Calculated properties

| crystal | case | functional | remark | result |
|---|---|---|---|---|
| melt-quenched amorphous InGaZnO4 (quench rate 270 K/ps) | O atom (bonded to 2 In and 2 Zn; 2.52 Å from the defect) at an O vacancy holding one H (charge +1; as H on metal; the missing O was bonded to 2 In, 1 Ga and 1 Zn; nearest metals Ga at 1.8 Å, Zn at 2.2 Å, In at 2.6 Å, In at 2.8 Å and Ga at 3.3 Å) | LAK on r²SCAN geometries | such values missed their lab check; a learned potential made the glass | ¹⁷O quadrupolar coupling constant C_Q 4.91 MHz |
| GaN | Si dopant on a N site, spin-polarized, total moment 0 μB at charge state +3 and 1 μB at charge state +2 | DD-r²SCAN | it has rearranged away from the named sites; one charge is never the lowest (negative U); the same atoms are lower as another defect; such values missed their lab check | lattice relaxation energy in charge state +3, starting from the relaxed structure of charge state +2 0.64 eV; S (q = +3, from the q = +2 geometry) 23; effective vibrational energy ħΩ of the charge +3 state along the +3/+2 configuration coordinate 23 meV; lattice relaxation energy in charge state +2, starting from the relaxed structure of charge state +3 0.66 eV; S (q = +2, from the q = +3 geometry) 24; effective vibrational energy ħΩ of the charge +2 state along the +3/+2 configuration coordinate 23 meV |
| H-covered AlN(000-1) surface | reaction Ga(C2H5)3(g) + H* → Ga(C2H5)2* + C2H6(g) (exchange with a surface group; the molecule's C atom bonds to the surface group's H atom, and the rest of the molecule stays on the surface) at a surface N atom, 0.75 ML H coverage, 1.00 nm² surface cell | r²SCAN+rVV10 | - | zero-point energy correction to the activation energy from the adsorbed state -0.12 eV; ZPE correction to the transition state energy, referenced to the separated reactants -0.10 eV; ZPE correction to the adsorption energy of the unreacted adsorbed state 0.02 eV; difference in zero-point energy between the separated products and the separated reactants (products minus reactants) -0.01 eV |
| α-Al2O3 | Mg dopant on an Al site complexed with a H interstitial defect, charge +2, spin 1, about C1 symmetry, nucleus: Mg with 6 O at 1.89 to 2.18 Å, part of the defect, 3.32 Å from the atom with the most spin | HSE06 hybrid DFT | the isotropic part lacks core polarization | ²⁵Mg Fermi contact term a_iso 0.04 MHz; b(²⁵Mg) = (A∥ − a)/2 -0.08 MHz |